Computed values

1. clean GaAs(001)-c(4×4)β, strained by −3.0% in its plane, neutral C atom on As's site, 1.20 nm² cell: r2SCAN+rVV10 mean length of the C atom's bonds to the host (in the top atomic layer) 1.95 Å, mean length of the C atom's bonds to the host (in the second atomic layer (a fourfold site next to two anions)) 2.03 Å, mean length of the C atom's bonds to the host (in the second atomic layer (a threefold site next to one anion)) 1.95 Å, mean length of the C atom's bonds to the host (in the fourth atomic layer) 1.98 Å, mean length of the C atom's bonds to the host (in the sixth atomic layer) 2.01 Å, mean length of the C atom's bonds to the host (in the eighth atomic layer) 2.01 Å